Compound; Symmetry; Method; Maximum polar-mode LO frequency ωLO [cm⁻¹]
Ta4FeNiO12; Cmmm; r2SCAN+U and HSE06; 875
half-Heusler BiNiY; F-43m; DFT (r2SCAN); 192
Rb2S5; P2_12_12_1; r2SCAN and r2SCAN+rVV10; 505
Na6(PO4)2·H2O; C2/c; DFT (r2SCAN); 3272
TaCaAsO6; P-31c; DFT (r2SCAN); 736
ordered SrSe0.75S0.25; P4/mmm; r2SCAN and r2SCAN+rVV10; 259
ordered MoSe0.5S1.5; P3m1; r2SCAN and r2SCAN+rVV10; 467
SiP; R-3m; r2SCAN and r2SCAN+rVV10; 508
ZnSr2S3; Pnma; DFT (r2SCAN); 331
Gd4Ca3O9; R3; r2SCAN and HSE06; 644
Sr2CoO6H6; P2_1/c; r2SCAN+U and HSE06; 3718
MnKP; P4/nmm; r2SCAN and HSE06; 319
SrAl2O4; C2; DFT (r2SCAN); 946
MgIn2GeN4; I-42m; DFT (r2SCAN); 722
Cr3Ti4P6O24; P-1; r2SCAN+U and HSE06; 1262
La3NSe3; Pnma; r2SCAN and r2SCAN+rVV10; 497
BaLiB3S6; Cc; DFT (r2SCAN); 957
weberite InNiNa2F7; -; r2SCAN+U and HSE06; 551
CeAsO4F; Pnma; DFT (r2SCAN); 936
Sr3GeO5; P-43m; DFT (r2SCAN); 779
sinhalite (AlMgBO4); -; DFT (r2SCAN); 1223
LiGa(SeO3)2; I-42d; DFT (r2SCAN); 856
GeSi2O6; C2/c; DFT (r2SCAN); 1216
Ba2CuF7; C2/c; DFT (r2SCAN); 678